First-principles data

| crystal | symmetry | case | functional | remark | result |
|---|---|---|---|---|---|
| B2 CoSi(110) surface | - | 17.7 Å thick | PBE | - | average DOS within approximately ±0.2 eV of the Fermi level 0.660 states/eV per atom; spin polarisation near the Fermi level -31.23 %; max. atomic spin moment m<sub>s</sub> 0.670 Bohr magnetons |
| CeS | Fm-3m | (110) surface, 7.9 Å film | r²SCAN+D4 | doubtful | average DOS within approximately ±0.2 eV of the Fermi level 2.750 states/eV per atom |
| manganese diselenide (MnSe<sub>2</sub>) | Pa-3 | (001)-oriented surface, 8.7 Å thick | PBEsol | not the ground state | average DOS within approximately ±0.2 eV of the Fermi level 0.617 states/eV per atom; spin polarisation near the Fermi level -55.55 %; max. atomic spin moment m<sub>s</sub> 2.974 Bohr magnetons |
| As<sub>2</sub>CrMn(010) surface | Pmc2<sub>1</sub> | 6.1 Å thick | LDA | - | average DOS within approximately ±0.2 eV of the Fermi level 0.683 states/eV per atom; spin polarisation near the Fermi level 0.03 %; max. atomic spin moment m<sub>s</sub> 3.281 Bohr magnetons |
| CoSiTi(010) surface | Pnma | 7.3 Å thick | LDA | - | average DOS within approximately ±0.2 eV of the Fermi level 0.952 states/eV per atom |
| FeGe<sub>2</sub>Mn(100) surface | P2<sub>1</sub> | 13.9 Å thick | PBE | - | average DOS within approximately ±0.2 eV of the Fermi level 0.693 states/eV per atom; spin polarisation near the Fermi level -42.56 %; max. atomic spin moment m<sub>s</sub> 2.976 Bohr magnetons |
| PSnSr(100) surface | P4/nmm | 4.3 Å thick | r2SCAN | - | average DOS within approximately ±0.2 eV of the Fermi level 0.312 states/eV per atom |
| CoCuSi<sub>2</sub>(010) surface | Pmn2<sub>1</sub> | 10.4 Å thick | PBE | - | average DOS within approximately ±0.2 eV of the Fermi level 0.428 states/eV per atom |
| HfSe<sub>4</sub>Sn | P2/m | two-dimensional (2D) nanosheet, 2-layer | PBE | - | average DOS within approximately ±0.2 eV of the Fermi level 0.216 states/eV per atom |
| MoReS<sub>4</sub> | Pm | two-dimensional (2D) nanosheet, 2-layer | rev-vdW-DF2 | - | average DOS within approximately ±0.2 eV of the Fermi level 0.497 states/eV per atom |
| dhcp elemental silver(0001) surface | - | 7.1 Å thick | LDA (VWN) | - | average DOS within approximately ±0.2 eV of the Fermi level 0.298 states/eV per atom |
| MnP-type nickel monosilicide(100) surface | Pnma | 13.0 Å thick | LDA | - | average DOS within approximately ±0.2 eV of the Fermi level 0.450 states/eV per atom |
| fluorite-type lutetium dihydride(110) surface | Fm-3m | 3.5 Å thick | PBEsol | - | average DOS within approximately ±0.2 eV of the Fermi level 0.276 states/eV per atom |
| copper (Cu) | - | thin film exposing the (111) face, slab thickness of about 10 Å | PBE | - | average DOS within approximately ±0.2 eV of the Fermi level 0.319 states/eV per atom |
| Au<sub>3</sub>Sc(0001) surface | P6<sub>3</sub>/mmc | 7.2 Å thick | r2SCAN | doubtful | average DOS within approximately ±0.2 eV of the Fermi level 0.583 states/eV per atom |
| CuRuTiW(110) surface | P4mm | 4.4 Å thick | AM05 | - | average DOS within approximately ±0.2 eV of the Fermi level 0.908 states/eV per atom |
| Cu<sub>2</sub>Sb<sub>2</sub>Sr(110) surface | P4/nmm | 4.5 Å thick | optB86b-vdW | - | average DOS within approximately ±0.2 eV of the Fermi level 0.432 states/eV per atom |
| Ge<sub>2</sub>LuNi<sub>2</sub>(100) surface | I4/mmm | 8.1 Å thick | AM05 | - | average DOS within approximately ±0.2 eV of the Fermi level 0.614 states/eV per atom |
| zirconium monosulfide (ZrS) | - | thin film exposing the (110) face, ca. 8 Å thick, outermost sulfur exchanged for oxygen | PBEsol | - | average DOS within approximately ±0.2 eV of the Fermi level 0.915 states/eV per atom |
| dicobalt carbide (Co<sub>2</sub>C) | Pnnm | (001)-oriented surface, 7.1 Å thick | LDA | - | average DOS within approximately ±0.2 eV of the Fermi level 1.450 states/eV per atom |
| Ta2Co | I4/mcm | (101) surface, 5.8 Å film | revPBE | - | average DOS within approximately ±0.2 eV of the Fermi level 1.254 states/eV per atom |
| L11 PtCu | R-3m | (10-10) surface, 3.9 Å film | PBE | - | average DOS within approximately ±0.2 eV of the Fermi level 0.870 states/eV per atom |
| Ge<sub>2</sub>SbV | R3m | - | PBEsol | - | average DOS within approximately ±0.2 eV of the Fermi level 0.750 states/eV per atom; average band velocity magnitude at E<sub>F</sub> 2.505 10⁵ m/s |
| SeSnTe | P3m1 | two-dimensional (2D) nanosheet, 2-layer | LDA | - | average DOS within approximately ±0.2 eV of the Fermi level 0.349 states/eV per atom |